{"compound": "NbWS4", "space_group": "P-6m2", "system": "neutral W-on-Nb antisite, 24-atom cell", "method": "optB88-vdW", "mean density of states in a window of roughly ±0.4 eV centred on E_F [states/eV per atom]": 0.288}
{"compound": "ordered W0.6Mo0.4Si2", "space_group": "Fmmm, No. 69", "method": "DFT-PBE", "mean density of states in a window of roughly ±0.4 eV centred on E_F [states/eV per atom]": 0.130}
{"compound": "PtCuAl4", "space_group": "I422", "system": "neutral Cu-on-Al antisite, 24-atom cell", "method": "DFT-r2SCAN", "mean density of states in a window of roughly ±0.4 eV centred on E_F [states/eV per atom]": 0.350}
{"compound": "WNbS2Se2", "space_group": "P3m1, No. 156", "method": "vdW-DF-C09", "remark": "doubtful", "mean density of states in a window of roughly ±0.4 eV centred on E_F [states/eV per atom]": 0.385}
{"compound": "ZrSnH3", "space_group": "Cmcm", "method": "DFT (LDA)", "mean density of states in a window of roughly ±0.4 eV centred on E_F [states/eV per atom]": 0.199}
{"compound": "Al2Ni3Mn", "space_group": "P4/mmm, No. 123", "system": "Fe incorporated on the Ni sublattice (Fe_Ni) (next to 8 Al), 1 in 12", "method": "DFT-r2SCAN", "mean density of states in a window of roughly ±0.4 eV centred on E_F [states/eV per atom]": 0.457, "spin polarization near the Fermi level [%]": -24.41, "total spin moment per cell [μB]": 20.66, "largest on-site spin moment [μB]": 3.815}
{"compound": "HfTiGe2Si2", "space_group": "F222", "system": "neutral C interstitial, 36-atom cell", "method": "DFT-PBEsol", "mean density of states in a window of roughly ±0.4 eV centred on E_F [states/eV per atom]": 0.341}
{"compound": "Ti3NbSi2Ge2", "space_group": "Pm, No. 6", "method": "DFT-PBE", "mean density of states in a window of roughly ±0.4 eV centred on E_F [states/eV per atom]": 0.596}